a mean-field microkinetic model on rev-vdW-DF2 (worse than guessing on published processes) run on Ir thermal ALD on Ir(100) with Ir(C2H4)2(acac) as precursor and N2H4 as co-reactant, doses: 10 Pa for 2 s then 100 Pa for 10 s, with 5 s purges, acac: acetylacetonate (remark: this model missed its lab check; the precursor already loosens a ligand as it lands; the model has no sink for the precursor's carbon, so any that stays limits growth; saturation is unsure, as dense layers rebuild the surface; no growth of Ir, with solid C favoured; that may be false, as this functional puts deposition too far uphill) finished: net per-cycle Ir growth at 100 °C = 0.00 atoms/nm², net per-cycle Ir growth at 200 °C = 0.017 atoms/nm²